Calculated properties

Zr4Pt2NiPd [Pm] by r²SCAN => calculated band-gap energy 0.00 eV
Pt3Al [I4/mcm], Li substituting for Al, 1 in 8 by GGA-PBEsol (remark: doubtful: the cells may differ in a second way, such as a distortion that only some of them made, so their differences needn't come from the stated change) => average DOS within approximately ±0.4 eV of the Fermi level 0.611 states/eV per atom
(11-20)-oriented AgAuAl2O4 surface [P-6m2], t_film = 4.3 Å by r²SCAN => VBM depth below vacuum 4.65 eV
(110)-oriented CaY2Au3 surface [P4/mmm], t_film = 10.1 Å by r²SCAN+SOC => surface formation energy 0.95 J/m2
Cu2Al4AsPSe4 [C222] by GGA-PBEsol (remark: doubtful: it relaxed to a cell whose proportions differ from the given one's by over 8%) => electron band mass 0.18 m_e
rhombohedral Sb [R-3m], substitutional yttrium, x_Y = 3.12% by HSE => average DOS within approximately ±0.4 eV of the Fermi level 0.119 states/eV per atom
Cs2CaCd2O4 [C2/m], substitutional sulfur impurity at the oxygen site (6-fold site), 1/12 substitution by AM05 => calculated largest eigenvalue gap in the neighborhood of the Fermi level 1.476 eV, calculated E_LUMO − E_HOMO 1.476 eV
Zr2MoGe2 [P4/mbm] by r²SCAN => average volume per atom 17.9 Å3/atom
Hf3ZrBi2P2 [P3m1] by GGA-PBEsol => average DOS within approximately ±0.2 eV of the Fermi level 0.267 states/eV per atom
Ti3Nb3GeSi2 [P-62m], (10-10) surface, 11.8 Å film by r²SCAN+D3(BJ) => surface formation energy 3.08 J/m2
Tl2Cu2HfS4 [C2/m], (010) surface, 7.4 Å film by DFT-LDA => conduction band minimum below the vacuum level 3.81 eV
Ru3CuAl4 [P4/mmm], neutral vacancy on the ruthenium sublattice (site 3 of 3), 32-atom cell, chemical potentials of the pure elements by MACE-MPA-0 (machine-learned potential) => formation energy E_f 1.19 eV
CdZn3Se3Te [P3m1] by Stillinger-Weber (force field) => B0 67 GPa
Co3Ni2 [R-3m], (0001) surface, 10.0 Å film by GGA-PBEsol => average DOS within approximately ±0.2 eV of the Fermi level 1.145 states/eV per atom, spin polarisation near the Fermi level -72.78 %, maximum atom-resolved spin moment 1.720 μ_B
(001)-oriented Na2AgCl3 surface [Immm], t_film = 11.7 Å by HSEsol => conduction band minimum below the vacuum level 2.19 eV
Ba2CaPt7B2 [C2/m], neutral calcium-on-platinum antisite (13-fold site), 36-atom cell, chemical potentials of the pure elements by PET-OMat-S (machine-learned potential) => formation energy E_f 1.65 eV
Y2Zn8InGa [Immm] by PET-OMAD-S (machine-learned potential) => B0 81 GPa
MgScSe2 [P-3m1], S substituting for Se (next to 3 Mg and 3 Sc), 1 in 18 by GGA-PBEsol => substitution energy -0.41 eV
CdZn3Se4 [P-4m2], substitutional antimony impurity at the selenium site (next to 4 Zn), 1/16 substitution by DFT-LDA (remark: doubtful: it includes the strain energy of another functional's geometry) => substitution energy 2.36 eV
Ta2Nb3Ru5 [P2/m], substitutional lead impurity at the tantalum site, 1/6 substitution by HSE (remark: doubtful: the cell isn't fully relaxed) => substitution energy 2.17 eV
CaAuAs, film with its surfaces parallel to the (11-20) planes, ~11 Å thick, indexed on the ordered crystal's axes by rev-vdW-DF2 => average DOS within approximately ±0.2 eV of the Fermi level 0.313 states/eV per atom
Sc5S7 [C2/m], O substituting for S (site 4 of 4), 1 in 21 by r²SCAN => substitution energy -1.26 eV
(010)-oriented double perovskite La2ZnIrO6 surface, t_film = 11.5 Å by GGA-PBEsol (remark: doubtful: two programs disagree under PBEsol) => average DOS within approximately ±0.2 eV of the Fermi level 0.487 states/eV per atom, spin polarisation near the Fermi level -60.08 %, maximum atom-resolved spin moment 0.509 μ_B
Sr2TiAlO6 [Fm-3m], neutral vacancy on the titanium sublattice, 40-atom cell, chemical potentials of the pure elements by HSE (remark: doubtful: it includes the strain energy of another functional's geometry) => formation energy E_f 20.08 eV
Ca2LaCu4Si4 [C2/m], Ag substituting for Cu (3-fold site), 1 in 12 by MS-PBEl => average DOS within approximately ±0.4 eV of the Fermi level 0.427 states/eV per atom
Mg4Y3Cu2, (001) film, about 8 Å thick (on the ordered crystal's own axes), with Lu for the outermost Y by r²SCAN => workfunction 3.33 eV
(001)-oriented Pt4Cu5Ge surface [P-1], t_film = 11.5 Å by DFT-LDA => workfunction 5.09 eV
Ba3SiCl2 [Immm], (100) surface, 4.7 Å film by GGA-PBEsol => VBM depth below vacuum 2.12 eV
(101)-oriented Fe2PtPdNi2 surface [P4/mmm], t_film = 7.7 Å by DFT-LDA => average DOS within approximately ±0.2 eV of the Fermi level 1.081 states/eV per atom, spin polarisation near the Fermi level -62.40 %, maximum atom-resolved spin moment 3.057 μ_B
YGa3 [Pm-3m] by r²SCAN => average DOS within approximately ±0.2 eV of the Fermi level 0.384 states/eV per atom, average Fermi velocity 8.062 10⁵ m/s
Pd3Au2AgSn6 [C2/m], Ga substituting for Sn (next to 2 Ag, 1 Au and 3 Pd), 1 in 18 by HSE => substitution energy 0.02 eV
Cu3AsS4 [I-42m], Sb substituting for S, 1 in 16 by r²SCAN => length of lattice vector a 5.290 Å, unit-cell parameter c 10.62 Å, average distance from the dopant site to its 4 nearest neighbors 2.540 Å, relative change in mean atomic volume 2.496 %